Within r²SCAN, gallium(II) sulfide (GaS) in #160 is found to have a ΔH_f of -0.78 eV per atom. Experiment gives GaS (hexagonal, P63/mmc) a formation enthalpy of -209.2 kJ/mol (298 K). NaBC7 in #6 was studied in r²SCAN, where its mass density equals 1.94 g/cm³, its decomposition energy ΔE_d (compound minus competing phases) equals 37 meV per atom, its cohesion energy equals 6.80 eV per atom and its density of states at the Fermi energy equals 0.03 per eV per atom.